Calculated properties

- neutral-F-loss channel of dissociative electron attachment to gaseous NbF₅(py), giving NbF₄(py)⁻, py: pyridine: B2GP-PLYP-D3(BJ)//ωB97X-D3(BJ) (remark: not checked against measurements) minimum energy thermochemically required for the reaction at 0 K 4.29 eV
- gas-phase dissociative ionization e⁻ + SbCl2(OtBu) → SbCl(OtBu) + Cl⁺ + 2 e⁻: r2SCAN-D4//ωB97X-D3(BJ) (remark: not checked against measurements) minimum energy thermochemically required for the reaction at 0 K 16.54 eV
- gas-phase ion-pair formation e⁻ + Hf(iPr)(NMe2)3 → Hf(NMe2)3⁺ + iPr⁻ + e⁻: PBE0-D3(BJ)//ωB97X-D3(BJ) (remark: not checked against measurements) minimum energy thermochemically required for the reaction at 0 K 8.54 eV
- gas-phase dissociative ionization e⁻ + Mo(NtBu)(NH2) → Mo(NtBu) + NH2⁺ + 2 e⁻: CCSD(T)//ωB97X-D3(BJ) (remark: not checked against measurements; a ground state's spin is unsure; spin-contaminated) minimum energy thermochemically required for the reaction at 0 K 15.06 eV